1. SmAgSi (space group P-62m, hexagonal): r2SCAN meta-GGA 400–700 nm absorption cross section per volume of a sphere in water in the small-particle limit 11 μm²/μm³, 700–1350 nm absorption cross section per volume of a sphere in water in the small-particle limit 4.1 μm²/μm³
2. Y2ScZr3N6 (space group C2/m, monoclinic): r2SCAN meta-GGA 400–700 nm absorption cross section per volume of a sphere in water in the small-particle limit 40 μm²/μm³, 700–1350 nm absorption cross section per volume of a sphere in water in the small-particle limit 4.4 μm²/μm³
3. ordered ScGa0.5Al1.5 (space group Pmm2, orthorhombic): r2SCAN meta-GGA 400–700 nm absorption cross section per volume of a sphere in water in the small-particle limit 13 μm²/μm³, 700–1350 nm absorption cross section per volume of a sphere in water in the small-particle limit 4.8 μm²/μm³
4. MoRh2Ir (space group Amm2, orthorhombic): r2SCAN meta-GGA 400–700 nm absorption cross section per volume of a sphere in water in the small-particle limit 5.4 μm²/μm³, 700–1350 nm absorption cross section per volume of a sphere in water in the small-particle limit 2.7 μm²/μm³
5. Y2Zn3Ge (space group Fmmm, orthorhombic): r2SCAN meta-GGA 400–700 nm absorption cross section per volume of a sphere in water in the small-particle limit 18 μm²/μm³, 700–1350 nm absorption cross section per volume of a sphere in water in the small-particle limit 6.9 μm²/μm³
6. Zr3O (space group R-3c, rhombohedral): r2SCAN meta-GGA 400–700 nm absorption cross section per volume of a sphere in water in the small-particle limit 13 μm²/μm³, 700–1350 nm absorption cross section per volume of a sphere in water in the small-particle limit 4.4 μm²/μm³
7. Ta2NiAl (space group P4mm, tetragonal): r2SCAN meta-GGA 400–700 nm absorption cross section per volume of a sphere in water in the small-particle limit 14 μm²/μm³, 700–1350 nm absorption cross section per volume of a sphere in water in the small-particle limit 4.8 μm²/μm³
8. Mg3AgBi (space group P21/m, monoclinic): r2SCAN meta-GGA 400–700 nm absorption cross section per volume of a sphere in water in the small-particle limit 13 μm²/μm³, 700–1350 nm absorption cross section per volume of a sphere in water in the small-particle limit 4.7 μm²/μm³
9. Y2AuZn2 (space group C2/m, monoclinic): r2SCAN meta-GGA 400–700 nm absorption cross section per volume of a sphere in water in the small-particle limit 29 μm²/μm³, 700–1350 nm absorption cross section per volume of a sphere in water in the small-particle limit 5.0 μm²/μm³
10. HfZrZn17 (space group R3m, rhombohedral): r2SCAN meta-GGA 400–700 nm absorption cross section per volume of a sphere in water in the small-particle limit 8.9 μm²/μm³, 700–1350 nm absorption cross section per volume of a sphere in water in the small-particle limit 4.4 μm²/μm³
11. Y4AsTeSe2 (space group P2/m): r2SCAN+rVV10 400–700 nm absorption cross section per volume of a sphere in water in the small-particle limit 23 μm²/μm³, 700–1350 nm absorption cross section per volume of a sphere in water in the small-particle limit 16 μm²/μm³
12. Pd2Cu2Au7 (space group Immm): r2SCAN meta-GGA 400–700 nm absorption cross section per volume of a sphere in water in the small-particle limit 23 μm²/μm³, 700–1350 nm absorption cross section per volume of a sphere in water in the small-particle limit 5.6 μm²/μm³
13. MgRh2Al3 (space group Cmcm, orthorhombic): r2SCAN meta-GGA 400–700 nm absorption cross section per volume of a sphere in water in the small-particle limit 32 μm²/μm³, 700–1350 nm absorption cross section per volume of a sphere in water in the small-particle limit 8.7 μm²/μm³
14. Cu2TiSn (space group Pmmn, orthorhombic): r2SCAN meta-GGA 400–700 nm absorption cross section per volume of a sphere in water in the small-particle limit 15 μm²/μm³, 700–1350 nm absorption cross section per volume of a sphere in water in the small-particle limit 6.1 μm²/μm³
15. BaIrBi3 (space group Pmn21, orthorhombic): r2SCAN+rVV10 400–700 nm absorption cross section per volume of a sphere in water in the small-particle limit 14 μm²/μm³, 700–1350 nm absorption cross section per volume of a sphere in water in the small-particle limit 6.0 μm²/μm³
16. Fe6Si (space group R-3m, rhombohedral): r2SCAN meta-GGA 400–700 nm absorption cross section per volume of a sphere in water in the small-particle limit 16 μm²/μm³, 700–1350 nm absorption cross section per volume of a sphere in water in the small-particle limit 5.5 μm²/μm³
17. La8Bi3AsTe4 (space group R-3m, rhombohedral): r2SCAN+rVV10 400–700 nm absorption cross section per volume of a sphere in water in the small-particle limit 10 μm²/μm³, 700–1350 nm absorption cross section per volume of a sphere in water in the small-particle limit 13 μm²/μm³
18. ScCoPdGa (space group F-43m): r2SCAN meta-GGA 400–700 nm absorption cross section per volume of a sphere in water in the small-particle limit 19 μm²/μm³, 700–1350 nm absorption cross section per volume of a sphere in water in the small-particle limit 5.1 μm²/μm³
19. Sr2Ni3Si2 (space group Pmma, orthorhombic): r2SCAN meta-GGA 400–700 nm absorption cross section per volume of a sphere in water in the small-particle limit 26 μm²/μm³, 700–1350 nm absorption cross section per volume of a sphere in water in the small-particle limit 5.5 μm²/μm³
20. Y5Au4In (space group P4/mmm, tetragonal): r2SCAN meta-GGA 400–700 nm absorption cross section per volume of a sphere in water in the small-particle limit 23 μm²/μm³, 700–1350 nm absorption cross section per volume of a sphere in water in the small-particle limit 7.9 μm²/μm³
21. SrTiNbIr2 (space group I-4m2): r2SCAN meta-GGA 400–700 nm absorption cross section per volume of a sphere in water in the small-particle limit 14 μm²/μm³, 700–1350 nm absorption cross section per volume of a sphere in water in the small-particle limit 7.1 μm²/μm³
22. TiCuIn2 (space group P4/mmm, tetragonal): r2SCAN meta-GGA 400–700 nm absorption cross section per volume of a sphere in water in the small-particle limit 12 μm²/μm³, 700–1350 nm absorption cross section per volume of a sphere in water in the small-particle limit 6.2 μm²/μm³
23. Zn3Ga2Al3 (space group Immm, orthorhombic): r2SCAN meta-GGA 400–700 nm absorption cross section per volume of a sphere in water in the small-particle limit 3.2 μm²/μm³, 700–1350 nm absorption cross section per volume of a sphere in water in the small-particle limit 1.2 μm²/μm³
24. Pd3Au4Al4 (space group Immm, orthorhombic): r2SCAN meta-GGA 400–700 nm absorption cross section per volume of a sphere in water in the small-particle limit 18 μm²/μm³, 700–1350 nm absorption cross section per volume of a sphere in water in the small-particle limit 5.2 μm²/μm³